Simulation summary

Q: What does r²SCAN+rVV10 give for Ca3AsP in C2/c, #15?
A: The conduction-band effective mass is 0.39 mₑ.

Q: What does DFT-r2SCAN give for Li6Nd(BO3)3 in P21/c?
A: The conduction-band effective mass is 0.73 mₑ.

Task: estimate the r²SCAN+rVV10 result for Cs4PdP2S8 in P-1, #2.
Answer: conduction-band effective mass 3.90 mₑ

Q: What does r²SCAN+rVV10 give for PbEu2SnTe4 in P4/mmm, #123?
A: The conduction-band effective mass is 0.28 mₑ.

Q: What does DFT-r2SCAN give for TlAlSiO4 in Pnma?
A: The conduction-band effective mass is 0.54 mₑ.

Q: What does r²SCAN+rVV10 give for Sb4O5Cl2 in P21/c?
A: The conduction-band effective mass is 1.30 mₑ.

Task: estimate the DFT-r2SCAN result for VS in Cmcm, #63.
Answer: conduction-band effective mass 1.60 mₑ

Task: estimate the r²SCAN+rVV10 result for Rb2TlYCl6 in P2_1/c, #14.
Answer: conduction-band effective mass 1.10 mₑ

Q: What does r²SCAN+rVV10 give for K2NdP2S7 in P2_1/c, #14?
A: The conduction-band effective mass is 1.30 mₑ.

Q: What does r²SCAN+rVV10 give for C7H5N3O in P21/c?
A: The conduction-band effective mass is 2.30 mₑ.

Q: What does DFT-r2SCAN give for RaBe(PO4)F in Cc?
A: The conduction-band effective mass is 0.43 mₑ.

Task: estimate the r²SCAN+rVV10 result for GeSe in R-3m, #166.
Answer: conduction-band effective mass 0.29 mₑ

Q: What does r²SCAN+rVV10 give for C6H7N3O in C2/c, #15?
A: The conduction-band effective mass is 8.00 mₑ.

Q: What does r²SCAN+U give for Rb2Ni(H2P2O7)2·2H2O in P-1, #2?
A: The conduction-band effective mass is 36.00 mₑ.

Q: What does DFT-r2SCAN give for Dion–Jacobson layered perovskite RbLaNb2O7 in P4/mmm, #123?
A: The conduction-band effective mass is 0.58 mₑ.

Q: What does r²SCAN+rVV10 give for C19H15BrO3 in P-1?
A: The conduction-band effective mass is 5.00 mₑ.